PBEsol predicts that an NbOI2-type monolayer of NbOClI (Cl above, I below) (in a form with no polar shift, on the polar form's lattice) (remark: not checked against measurements) has an energy relative to the polar form of 8.98 meV per 8-atom cell. PBEsol gives TaOClI monolayer, NbOI$_{2}$ structure type, alternately Cl- and I-bridged, dimerized across Cl (in a form with no polar shift, on the polar form's lattice) (remark: not checked against measurements; it has no polar well) an energy relative to the polar form of 0.0 meV per 8-atom cell. r²SCAN+rVV10 predicts that monolayer NbOCl$_{2}$ (NbOI$_{2}$ type) (at -1% biaxial strain, in a form with the cell's two metals shifted opposite ways, on the polar form's lattice) (remark: not checked against measurements) has an energy relative to the polar form of 4.95 meV per 8-atom cell. r2SCAN gives monolayer TiOI$_{2}$ (NbOI$_{2}$ type) (in a form with no polar shift, on its own relaxed lattice) (remark: not checked against measurements) an energy relative to the polar form of 105.34 meV per 8-atom cell. LDA predicts that monolayer HfOCl$_{2}$ (NbOI$_{2}$ type) (in a form with no polar shift, on its own relaxed lattice) (remark: not checked against measurements; it has no polar well) has an energy relative to the polar form of 0.0 meV per 8-atom cell.